r²SCAN on r²SCAN+rVV10 geometries predicts that a surface Hf atom (bonded to 6 O; 1.5 Å below the adsorbate-free surface's top heavy atom) beside the adsorbed product of the step O-H* + (O)2Hf(C5H5)(NMe2)* → (O)3Hf(C5H5)* + HNMe2 (earlier: HfCp(NMe2)3 binds at O-H and loses NMe2 as HNMe2, then the grafted group loses NMe2 as HNMe2 to another O-H) on hydroxylated monoclinic HfO2(-111), with 2.3 terminal OH and 2.3 bridging OH per nm² (coverage 0.76 per nm²) (remark: the product may have lower forms) has a Bader charge of Hf (ground state) of 2.67 e and a Bader charge of Hf (with the core hole, counting its charge) of 2.81 e.